Calculated properties

## Pb4SbP3 (P-3, no. 147)
HSE results
computed electronic band gap: 0.8 eV

## CuAlGeSiAs4 (I-4, no. 82)
HSE results
computed electronic band gap: 0.3 eV

## Be4BN2 (R-3m, no. 166)
r²SCAN results
computed electronic band gap: 1.2 eV

## CuTi6Nb3O20 (C2, no. 5)
HSE results
computed electronic band gap: 1.2 eV

## Tl2Pb2Te3 (R-3m, no. 166)
optB86b-vdW results
computed electronic band gap: 0.6 eV

## AgNiCoO4 (P2/m, no. 10)
HSEsol results
computed electronic band gap: 1.5 eV

## MgAl3(NO2)F12 (R-3m)
HSE results
computed electronic band gap: 5.5 eV

## KCaVO4 (Pna21, no. 33)
HSE results
computed electronic band gap: 5.6 eV

## Ag3SbSe2S2 (Pmn21)
HSE results
computed electronic band gap: 1.0 eV

## CaDy2Ta2WN6 (C2221, no. 20)
HSE results
remark: 4f levels left out
computed electronic band gap: 0.6 eV

## ZnAl3As3S (Pmn21, no. 31)
HSEsol results
computed electronic band gap: 2.3 eV

## PtC2O2Cl2 (Pma2)
HSE results
computed electronic band gap: 3.5 eV